Calculated properties

Formula & Space group & Theory & Result & measured \\
\hline
tin selenide SnSe & Pmn2$_{1}$, orthorhombic & r²SCAN, averaged at 300 K & avg. m$_{h}$* 0.64 mₑ & SnSe (orthorhombic, Pnma): hole mass 0.15 m_e (density-of-states) \\
zinc-blende BP & F$\bar{4}$3m, cubic & r²SCAN, averaged at 300 K & avg. m$_{h}$* 0.35 mₑ & - \\
PdZr$_{2}$Se$_{2}$S$_{2}$ & Pm, monoclinic & r²SCAN, averaged at 300 K & avg. m$_{h}$* 0.77 mₑ & - \\
Li$_{2}$GeO$_{3}$ & Cmc2$_{1}$, orthorhombic & a calculation of effective masses (r²SCAN on HSE06's structure, without spin-orbit coupling) & avg. m$_{h}$* 3.87 mₑ; m*$_{DOS}$,e 0.53 mₑ; electron effective mass in the lightest direction 0.48 mₑ; m*$_{e}$ along the heaviest axis 0.58 mₑ; splitting between the lowest and next conduction bands at the conduction band minimum 3.49 eV; hole density-of-states effective mass 7.58 mₑ & - \\